Computed values

PBEsol run on Pt2Pd7 (#189), (10-10) slab, thickness t = 19.7 Å finished: E_surf = 1.7 J/m²
PBEsol+DMFT run on Fe2AlGe (#221), point defect As(Ge) (site 1 of 2), substitution level 1/8 finished: largest paramagnetic-state d-shell local moment at long times = 0.248 Bohr magnetons, largest instantaneous d-electron local moment = 1.650 Bohr magnetons
PBEsol run on TaCo3 (#139), (100) slab, thickness t = 3.6 Å finished: vacuum work function = 4.3 eV
r2SCAN+D3(BJ) run on Ca2CdI6 (C2/m) finished: cell volume per atom = 39 A^3/atom
HSE06 run on Mg3In2SnO8 (Cm), neutral O vacancy (site 6 of 8), 28-atom cell finished: theoretical largest E_g near the Fermi energy = 2.288 eV, theoretical energy of the lowest unoccupied state relative to the highest occupied state = 2.288 eV
r2SCAN+SOC run on Sr2PtZn (#11), (100) slab, thickness t = 11.5 Å (remark: doubtful: it includes the strain energy of another functional's geometry) finished: E_surf = 0.6 J/m²
HSE03 run on Zn3Al2Zr3N8 (Cm) finished: theoretical largest E_g near the Fermi energy = 2.589 eV, theoretical energy of the lowest unoccupied state relative to the highest occupied state = 2.589 eV
r2SCAN run on 24R-SiC, point defect Ga(Si) (site 3 of 8), 12.5% Ga substitution (remark: doubtful) finished: total magnetization of the cell = 0.292 Bohr magnetons, largest single-site spin moment (m_max) = 0.177 Bohr magnetons
PET-OMat-S (machine-learned potential) run on In3AlSe6 (Cm), Sn substituting for In (4-fold site), 1 in 12 (remark: doubtful: it includes the strain energy of another functional's geometry) finished: substitutional energy = 0.4 eV
r2SCAN run on Co2Ni3Cu2 (#107) finished: electronic density of states near the Fermi level (within about 0.4 eV) = 0.783 states/eV per atom, electron spin polarization in an energy window around E_F = -62.70 %, largest single-site spin moment (m_max) = 1.977 Bohr magnetons
r2SCAN+D3(BJ) run on SrPt2GaGe (#129), (100) slab, thickness t = 8.6 Å finished: electronic density of states near the Fermi level (within about 0.2 eV) = 0.523 states/eV per atom
HSE06 run on Ag2SnSe3, film with its surfaces parallel to the (010) planes, film thickness ~13 Å, {110}-oriented with respect to the parent cubic axes, S in place of the outermost Se finished: conduction band minimum below the vacuum level = 5.2 eV
HISS run on In8Te2Se3S3, 2D sheet finished: theoretical largest E_g near the Fermi energy = 2.265 eV, theoretical energy of the lowest unoccupied state relative to the highest occupied state = 2.265 eV
PBEsol run on TiFeO4 (#119), point defect Co(Fe), substitution level 1/5 finished: electronic density of states near the Fermi level (within about 0.4 eV) = 0.450 states/eV per atom, electron spin polarization in an energy window around E_F = -52.49 %, total magnetization of the cell = 11.69 Bohr magnetons, largest single-site spin moment (m_max) = 2.243 Bohr magnetons
N12-SX run on CdCN2 (R-3m) finished: theoretical largest E_g near the Fermi energy = 3.803 eV, theoretical energy of the lowest unoccupied state relative to the highest occupied state = 3.803 eV
r2SCAN+SOC run on In2Ga3P4As (#44), neutral point defect P(i), pure-element reservoirs, 30-atom supercell (remark: doubtful: it includes the strain energy of another functional's geometry) finished: ΔE_f = 2.9 eV